amorphous Ga36In33Sn31 oxide by r2SCAN+rVV10 (remark: a learned potential made the glass) -> dens. 6.240 g/cm3, tensile modulus 117 GPa, average coordination number of the cations 5.36, average bond length 2.043 angstrom, formation energy -1.85 eV atom⁻¹
amorphous Te$_{0.59}$Ge$_{0.36}$Ag$_{0.05}$ by r2SCAN with HSE06's shift (remark: a learned potential made the glass; this method failed a lab check: Tauc gap, between like materials) -> computed Tauc bandgap E$_{g}$ 0.451 eV
Co$_{0.56}$Si$_{0.16}$Zr$_{0.15}$B$_{0.13}$ glass by r2SCAN (remark: a learned potential made the glass) -> dens. 7.371 g/cm3, average bond length 2.545 angstrom, formation energy -0.255 eV atom⁻¹
amorphous Sn$_{0.57}$In$_{0.2}$Si$_{0.14}$Zn$_{0.09}$O$_{1.81}$ by r2SCAN+rVV10 (remark: a learned potential made the glass) -> dens. 5.937 g/cm3, tensile modulus 106 GPa, average coordination number of the cations 5.44, average bond length 2.033 angstrom, formation energy -1.90 eV atom⁻¹